Task: estimate the optB86b-vdW result for a bilayer of GaSe-type GaInS2 (S-Ga-In-S from the bottom) in AbbA AbbA stacking (sites lettered from the bottom, anions in capitals) (remark: not checked against measurements).
Answer: energy difference ΔE from the AbbA BccB stacking order 76.80 meV per unit cell, vertical distance between the nearest atomic planes of adjacent layers 3.688 Å and potential step (top vacuum minus bottom vacuum) -645.5 mV

Task: estimate the rev-vdW-DF2 result for a bilayer of GaSe-type Ga2SSe (Se-Ga-Ga-S from the bottom) on GaS in AbbA AbbA stacking (sites lettered from the bottom, anions in capitals, strained to a common lattice) (remark: not checked against measurements; sensitive to the choice of valence shells).
Answer: energy difference ΔE from the AbbA BccB stacking order 59.20 meV per unit cell and vertical distance between the nearest atomic planes of adjacent layers 3.801 Å

Q: What does HSE06-D3(BJ) on r2SCAN+rVV10 geometries give for a bilayer of GaSe-type Ga2SSe (S-Ga-Ga-Se from the bottom) on GaSe-type Ga2SSe (Se-Ga-Ga-S from the bottom) midway between AbbA BccB and AbbA CaaC stacking (sites lettered from the bottom, anions in capitals) (remark: not checked against measurements; sensitive to the layer spacing, which this method didn't relax)?
A: The energy difference ΔE from the AbbA BccB stacking order is 21.17 meV per unit cell.

Q: What does r2SCAN+rVV10 give for a bilayer of GaSe-type GaInS2 (S-In-Ga-S from the bottom) on GaSe with its upper layer shifted 5/12 of the cell's long diagonal from AbbA AbbA stacking (sites lettered from the bottom, anions in capitals, strained to a common lattice, AbbA BccB is at 1/3) (remark: not checked against measurements)?
A: The energy difference ΔE from the AbbA BccB stacking order is 7.68 meV per unit cell, the vertical distance between the nearest atomic planes of adjacent layers is 3.260 Å and the potential step (top vacuum minus bottom vacuum) is 329.8 mV.

Task: estimate the HSE06-D3(BJ) on r2SCAN+rVV10 geometries result for a bilayer of GaSe-type In2SeTe (Se-In-In-Te from the bottom) midway between AbbA BccB and AbbA CaaC stacking (sites lettered from the bottom, anions in capitals) (remark: not checked against measurements; sensitive to the layer spacing, which this method didn't relax).
Answer: energy difference ΔE from the AbbA BccB stacking order 36.72 meV per unit cell

Task: estimate the r2SCAN+rVV10 result for an eclipsed parallel GaS bilayer (AbbA AbbA stacking) (at -4% biaxial strain, sites lettered from the bottom, anions in capitals) (remark: not checked against measurements).
Answer: energy difference ΔE from the AbbA BccB stacking order 53.60 meV per unit cell and vertical distance between the nearest atomic planes of adjacent layers 3.784 Å

Task: estimate the r2SCAN+rVV10 result for a bilayer of GaSe-type Ga2SSe (S-Ga-Ga-Se from the bottom) on GaSe with its upper layer shifted 5/12 of the cell's long diagonal from AbbA AbbA stacking (sites lettered from the bottom, anions in capitals, strained to a common lattice, AbbA BccB is at 1/3) (remark: not checked against measurements).
Answer: energy difference ΔE from the AbbA BccB stacking order 8.39 meV per unit cell, vertical distance between the nearest atomic planes of adjacent layers 3.293 Å and potential step (top vacuum minus bottom vacuum) 204.6 mV